Relaxed structures from a DFT study of C on N's site next to a vacancy of B in BN (F-43m)

They can include metastable forms, forms that only their symmetry keeps from distorting, and reference structures, such as a clean host or a free molecule. Many lattices were held, and may come from another functional. Learned potentials proposed many of the starting structures, and made any amorphous part.

A supercell with the defect (47 B, 1 C and 47 N atoms, charge -1, net moment 1 μB), relaxed in r2SCAN:
95
Lattice="7.2196 -3.6098 3.6098 7.2196 -1.8049 -5.4147 0 9.0245 -1.8049" pbc="T T T"
B 7.226 1.805 -5.414
B 9.035 3.612 -5.418
B 7.22 5.42 -5.423
B 5.413 7.222 -5.421
N 8.131 -0.901 -4.509
N 6.324 0.917 -4.498
N 9.926 0.893 -4.506
N 8.132 2.709 -4.517
N 6.324 4.512 -4.517
N 9.925 4.514 -4.499
N 4.514 6.317 -4.514
N 11.645 2.64 -4.431
B 10.847 -3.615 -3.565
B 9.027 -1.805 -3.61
B 7.223 0.004 -3.613
B 10.83 -0.003 -3.607
B 5.426 1.806 -3.61
B 9.028 1.803 -3.608
B 12.632 1.821 -3.623
B 3.616 3.604 -3.613
B 7.227 3.608 -3.611
B 10.835 3.613 -3.61
B 5.417 5.415 -3.61
B 9.025 5.408 -3.608
B 3.609 7.222 -3.613
N 8.13 -2.707 -2.714
N 11.735 -2.691 -2.69
N 6.322 -0.9 -2.711
N 9.931 -0.905 -2.703
N 13.543 -0.899 -2.71
N 4.515 0.904 -2.707
N 8.128 0.899 -2.705
N 11.731 0.893 -2.698
N 2.708 2.704 -2.708
N 6.325 2.692 -2.727
N 9.921 2.701 -2.694
N 13.534 2.712 -2.712
N 4.515 4.494 -2.73
N 8.136 4.509 -2.721
N 2.704 6.324 -2.718
N 6.338 6.319 -2.73
B 12.651 -3.615 -1.813
B 7.226 -1.809 -1.812
B 10.836 -1.804 -1.799
B 5.421 0.006 -1.809
B 9.027 -0.002 -1.804
B 12.639 -0.002 -1.804
B 3.613 1.809 -1.803
B 7.223 1.81 -1.809
B 10.828 1.802 -1.802
B 1.804 3.606 -1.801
B 5.44 3.628 -1.8
B 9.017 3.611 -1.804
B 3.623 5.368 -1.809
B 7.193 5.393 -1.794
B 1.796 7.229 -1.816
N 6.347 4.464 -0.989
C 4.444 6.398 -0.992
N 11.733 -4.51 -0.897
N 9.928 -2.707 -0.899
N 4.514 -0.895 -0.912
N 8.127 -0.902 -0.904
N 11.736 -0.905 -0.902
N 2.709 0.903 -0.904
N 6.322 0.906 -0.905
N 9.929 0.897 -0.902
N 0.913 2.714 -0.9
N 4.516 2.708 -0.904
N 8.126 2.705 -0.904
N 2.704 4.498 -0.906
N 9.926 4.514 -0.903
N 0.907 6.322 -0.908
B 10.83 -3.61 0
B 5.469 -1.807 -0.005
B 9.017 -1.812 0.006
B 3.611 0.002 -0.002
B 7.225 0.006 0.003
B 1.801 1.804 -0.001
B 5.413 1.814 -0.002
B 9.023 1.806 -0.003
B 3.622 3.62 -0.006
B 7.177 3.648 -0.03
N 8.115 -2.711 0.905
N 2.707 -0.897 0.894
N 6.337 -0.887 0.9
N 4.515 0.902 0.902
N 8.127 0.908 0.901
N 6.311 2.716 0.897
N 8.11 4.523 0.892
B 9.01 -3.606 1.802
B 7.193 -1.822 1.818
B 5.417 -0.003 1.804
B 7.218 1.815 1.797
N 6.351 -2.626 2.774
B 7.185 -3.588 3.58

A supercell with the defect (47 B, 1 C and 47 N atoms, charge -1, net moment 1 μB), relaxed in HSE06:
95
Lattice="7.2196 -3.6098 3.6098 7.2196 -1.8049 -5.4147 0 9.0245 -1.8049" pbc="T T T"
B 7.226 1.804 -5.414
B 9.035 3.612 -5.417
B 7.221 5.421 -5.422
B 5.414 7.222 -5.42
N 8.13 -0.901 -4.51
N 6.324 0.918 -4.499
N 9.927 0.894 -4.507
N 8.133 2.709 -4.516
N 6.325 4.513 -4.517
N 9.926 4.515 -4.499
N 4.515 6.318 -4.513
N 11.64 2.628 -4.423
B 10.842 -3.605 -3.563
B 9.027 -1.803 -3.61
B 7.224 0.004 -3.614
B 10.831 -0.004 -3.607
B 5.427 1.806 -3.611
B 9.027 1.804 -3.608
B 12.64 1.812 -3.615
B 3.616 3.603 -3.613
B 7.227 3.608 -3.61
B 10.831 3.62 -3.603
B 5.418 5.415 -3.609
B 9.025 5.41 -3.607
B 3.61 7.222 -3.613
N 8.131 -2.706 -2.714
N 11.736 -2.689 -2.69
N 6.323 -0.9 -2.712
N 9.932 -0.904 -2.704
N 13.544 -0.899 -2.709
N 4.516 0.904 -2.708
N 8.129 0.9 -2.706
N 11.733 0.894 -2.698
N 2.709 2.704 -2.708
N 6.325 2.692 -2.726
N 9.923 2.702 -2.695
N 13.535 2.711 -2.711
N 4.516 4.494 -2.729
N 8.136 4.51 -2.72
N 2.707 6.323 -2.716
N 6.339 6.32 -2.729
B 12.655 -3.613 -1.814
B 7.227 -1.808 -1.812
B 10.836 -1.802 -1.798
B 5.422 0.007 -1.811
B 9.027 -0.001 -1.804
B 12.641 -0.002 -1.802
B 3.613 1.807 -1.804
B 7.224 1.81 -1.809
B 10.829 1.802 -1.801
B 1.804 3.605 -1.802
B 5.442 3.624 -1.802
B 9.018 3.611 -1.803
B 3.62 5.366 -1.814
B 7.193 5.392 -1.791
B 1.796 7.23 -1.816
N 6.345 4.461 -0.986
C 4.44 6.408 -0.998
N 11.734 -4.509 -0.897
N 9.928 -2.707 -0.899
N 4.516 -0.894 -0.912
N 8.127 -0.902 -0.904
N 11.737 -0.904 -0.902
N 2.709 0.903 -0.904
N 6.323 0.907 -0.905
N 9.931 0.897 -0.902
N 0.913 2.715 -0.901
N 4.516 2.706 -0.905
N 8.128 2.704 -0.903
N 2.705 4.498 -0.906
N 9.927 4.514 -0.902
N 0.908 6.321 -0.907
B 10.831 -3.609 0
B 5.472 -1.797 -0.012
B 9.016 -1.812 0.007
B 3.612 0.003 -0.003
B 7.227 0.006 0.003
B 1.8 1.803 -0.002
B 5.415 1.813 -0.002
B 9.025 1.806 -0.003
B 3.616 3.61 -0.011
B 7.181 3.646 -0.032
N 8.115 -2.711 0.905
N 2.708 -0.896 0.896
N 6.338 -0.885 0.899
N 4.515 0.903 0.902
N 8.129 0.908 0.901
N 6.313 2.714 0.898
N 8.111 4.523 0.892
B 9.01 -3.607 1.802
B 7.192 -1.823 1.822
B 5.418 -0.002 1.804
B 7.22 1.814 1.798
N 6.343 -2.63 2.767
B 7.184 -3.584 3.578

A supercell with the defect (47 B, 1 C and 47 N atoms, charge -1, net moment 1 μB), relaxed in PBEsol:
95
Lattice="7.2196 -3.6098 3.6098 7.2196 -1.8049 -5.4147 0 9.0245 -1.8049" pbc="T T T"
B 7.224 1.805 -5.415
B 9.034 3.612 -5.418
B 7.218 5.42 -5.423
B 5.412 7.222 -5.421
N 8.131 -0.902 -4.509
N 6.323 0.916 -4.499
N 9.924 0.893 -4.507
N 8.13 2.708 -4.516
N 6.323 4.512 -4.518
N 9.921 4.513 -4.498
N 4.513 6.317 -4.514
N 11.648 2.65 -4.44
B 10.847 -3.62 -3.566
B 9.029 -1.807 -3.609
B 7.222 0.003 -3.612
B 10.83 -0.002 -3.607
B 5.422 1.806 -3.609
B 9.027 1.804 -3.608
B 12.624 1.827 -3.628
B 7.225 3.609 -3.612
B 10.835 3.608 -3.614
B 5.416 5.414 -3.61
B 9.025 5.409 -3.609
B 3.61 7.22 -3.611
N 8.129 -2.707 -2.715
N 11.735 -2.692 -2.69
N 6.322 -0.9 -2.711
N 9.93 -0.905 -2.703
N 13.542 -0.899 -2.71
N 4.514 0.903 -2.706
N 8.127 0.9 -2.705
N 11.731 0.893 -2.698
N 6.323 2.694 -2.725
N 9.918 2.702 -2.692
N 13.533 2.712 -2.712
N 4.513 4.493 -2.731
N 8.135 4.51 -2.721
N 2.704 6.321 -2.717
N 6.34 6.319 -2.731
B 12.644 -3.614 -1.811
B 7.227 -1.808 -1.814
B 10.834 -1.804 -1.799
B 5.421 0.004 -1.808
B 9.026 -0.002 -1.805
B 12.637 -0.001 -1.804
B 3.612 1.809 -1.801
B 7.221 1.81 -1.808
B 10.827 1.802 -1.803
B 1.803 3.607 -1.802
B 5.433 3.627 -1.802
B 9.017 3.611 -1.803
B 3.621 5.368 -1.809
B 7.197 5.397 -1.799
B 1.798 7.227 -1.814
N 6.348 4.468 -0.992
C 4.457 6.38 -0.979
N 11.732 -4.51 -0.897
N 9.927 -2.707 -0.899
N 4.516 -0.899 -0.909
N 8.126 -0.902 -0.904
N 11.735 -0.905 -0.902
N 2.709 0.902 -0.903
N 6.321 0.906 -0.905
N 9.928 0.897 -0.902
N 0.911 2.713 -0.9
N 4.516 2.709 -0.904
N 8.123 2.708 -0.903
N 2.7 4.497 -0.906
N 9.926 4.513 -0.901
N 0.905 6.321 -0.908
B 10.829 -3.611 0
B 5.47 -1.81 -0.004
B 9.017 -1.811 0.005
B 3.612 -0.001 -0.001
B 7.225 0.007 0.002
B 10.833 -0.007 -0.004
B 1.802 1.804 -0.001
B 5.412 1.815 -0.002
B 9.023 1.806 -0.002
B 3.623 3.625 0.001
B 7.177 3.648 -0.025
N 8.116 -2.711 0.904
N 2.709 -0.9 0.896
N 6.337 -0.887 0.9
N 9.927 -0.906 0.902
N 4.515 0.902 0.902
N 8.126 0.908 0.901
N 6.31 2.718 0.897
N 8.111 4.522 0.893
B 9.012 -3.607 1.803
B 7.197 -1.819 1.814
B 5.417 -0.003 1.804
B 7.216 1.816 1.797
N 6.357 -2.623 2.776
B 7.188 -3.593 3.584

A supercell with the defect (47 B, 1 C and 47 N atoms, charge -1, net moment 1 μB), relaxed in RPBE:
95
Lattice="7.2196 -3.6098 3.6098 7.2196 -1.8049 -5.4147 0 9.0245 -1.8049" pbc="T T T"
B 7.224 1.805 -5.415
B 9.034 3.612 -5.418
B 7.218 5.42 -5.423
B 5.412 7.222 -5.421
N 8.131 -0.902 -4.509
N 6.323 0.916 -4.5
N 9.925 0.894 -4.507
N 8.13 2.708 -4.516
N 6.323 4.512 -4.518
N 9.922 4.513 -4.499
N 4.513 6.317 -4.514
N 11.652 2.653 -4.442
B 10.849 -3.621 -3.566
B 9.029 -1.807 -3.609
B 7.223 0.003 -3.612
B 10.83 -0.001 -3.608
B 5.422 1.806 -3.609
B 9.028 1.804 -3.608
B 12.625 1.827 -3.627
B 7.225 3.609 -3.611
B 10.836 3.609 -3.614
B 5.416 5.414 -3.61
B 9.025 5.409 -3.609
B 3.61 7.22 -3.611
N 8.129 -2.707 -2.715
N 11.735 -2.692 -2.69
N 6.322 -0.9 -2.711
N 9.93 -0.905 -2.704
N 13.542 -0.899 -2.71
N 4.514 0.903 -2.706
N 8.127 0.9 -2.706
N 11.731 0.894 -2.699
N 6.323 2.694 -2.725
N 9.919 2.702 -2.693
N 13.533 2.712 -2.712
N 4.513 4.493 -2.73
N 8.135 4.51 -2.72
N 2.705 6.322 -2.717
N 6.339 6.319 -2.731
B 12.645 -3.615 -1.812
B 7.226 -1.808 -1.813
B 10.834 -1.804 -1.799
B 5.421 0.004 -1.808
B 9.026 -0.002 -1.805
B 12.637 -0.001 -1.804
B 3.613 1.809 -1.801
B 7.221 1.81 -1.808
B 10.827 1.802 -1.803
B 1.803 3.607 -1.802
B 5.434 3.628 -1.801
B 9.017 3.611 -1.803
B 3.623 5.369 -1.808
B 7.195 5.396 -1.797
B 1.798 7.227 -1.815
N 6.343 4.473 -0.987
C 4.456 6.38 -0.98
N 11.732 -4.51 -0.897
N 9.927 -2.707 -0.899
N 4.516 -0.899 -0.909
N 8.126 -0.902 -0.904
N 11.735 -0.905 -0.902
N 2.709 0.902 -0.903
N 6.321 0.906 -0.904
N 9.928 0.897 -0.902
N 0.911 2.712 -0.9
N 4.516 2.709 -0.904
N 8.123 2.708 -0.903
N 2.701 4.498 -0.906
N 9.926 4.513 -0.901
N 0.906 6.321 -0.908
B 10.829 -3.611 0
B 5.469 -1.811 -0.003
B 9.017 -1.811 0.006
B 3.613 -0.001 -0.001
B 7.225 0.006 0.002
B 10.834 -0.006 -0.004
B 1.802 1.804 -0.001
B 5.413 1.815 -0.002
B 9.023 1.806 -0.002
B 3.624 3.625 -0.001
B 7.176 3.649 -0.026
N 8.115 -2.711 0.904
N 2.709 -0.901 0.896
N 6.337 -0.888 0.9
N 9.927 -0.906 0.902
N 4.515 0.902 0.902
N 8.126 0.908 0.901
N 6.31 2.718 0.896
N 8.11 4.522 0.893
B 9.012 -3.607 1.803
B 7.195 -1.821 1.814
B 5.417 -0.003 1.804
B 7.216 1.816 1.797
B 7.187 5.432 1.778
N 6.352 -2.627 2.773
